{"formula": "clean Si(001)-2×1", "case": "reaction PH3(g) → PH2* + H* (dissociative adsorption; PH2 goes to the Si atom and H to the Ge atom) at neighbouring atoms of two dimers in one row (bare Si and bare Ge), 2.36 nm² cell", "xc": "r2SCAN+rVV10", "zero-point energy correction to the activation energy from the adsorbed state [eV]": -0.12, "zero-point vibrational energy (ZPVE) correction to the TS energy, relative to the separated reactants [eV]": -0.02, "ZPE contribution to the adsorption energy of the precursor state before reaction [eV]": 0.10}
{"formula": "otherwise H-covered Si(001)-2×1", "case": "reaction Si3H8(g) → Si2H5* + SiH3* (dissociative adsorption) at the two atoms of one dimer (bare Si and bare Si), 2.36 nm² cell", "xc": "r2SCAN+rVV10", "zero-point energy correction to the activation energy from the adsorbed state [eV]": -0.04, "zero-point vibrational energy (ZPVE) correction to the TS energy, relative to the separated reactants [eV]": 0.00, "ZPE contribution to the adsorption energy of the precursor state before reaction [eV]": 0.03, "zero-point correction to ΔE_rxn, from the separated reactants to the product [eV]": 0.05}
{"formula": "hydroxylated α-quartz SiO₂(0001) (9.7 geminal silanols/nm²)", "case": "etch step (*O)SiF3 + HCl(g) + H2O(g) → *OH + H2O(g) + SiClF3(g) (HCl breaking the last Si-O back bond, with H2O as the proton's relay; once the site has reacted with 1 HF), 1.44 nm² slab model", "xc": "r2SCAN+rVV10", "remark": "a proton is already shared or passed in the adsorbed state", "ZPE correction to the activation energy from the adsorbed state [eV]": 0.05, "ZPE correction to the coadsorption energy of both molecules before reaction [eV]": 0.19}
{"formula": "amorphous Si3N4 with 4.3 F and 4.3 NH per nm²", "case": "etch step (*N)SiF3 + HCl(g) → *NH + SiClF3(g) (HCl breaking the last Si-N back bond; once the site has reacted with 2 HF), at the Si that starts bonded to F at 1.57, F at 1.57, F at 1.58 and N at 1.68 Å, whose 1.68 Å bond breaks, 1.16 nm² cell", "xc": "r2SCAN+rVV10", "remark": "one patch of a glass that a learned potential made; one site of one small amorphous model; the reference surface relaxed to a lower form; the surface is metastable, as it has a lower form", "ZPE correction to the activation energy from the adsorbed state [eV]": 0.08, "zero-point vibrational energy (ZPVE) contribution to the transition state energy relative to isolated reactants [eV]": 0.13, "zero-point contribution to the adsorption energy of the reactant [eV]": 0.04}
{"formula": "(110)-oriented germanium in which every top surface atom carries one H atom", "case": "etch step (*Ge)(*GeH)2GeH + HCl(g) → (*Ge)(*GeH)GeHCl + *GeH2 (HCl breaking the Ge-Ge chain bond), 1.36 nm² slab model", "xc": "r2SCAN+rVV10", "ZPE correction to the activation energy from the adsorbed state [eV]": -0.06, "zero-point vibrational energy (ZPVE) contribution to the transition state energy relative to isolated reactants [eV]": -0.03, "zero-point contribution to the adsorption energy of the reactant [eV]": 0.03, "zero-point vibrational energy (ZPVE) contribution to the reaction energy from isolated reactants to product [eV]": 0.06}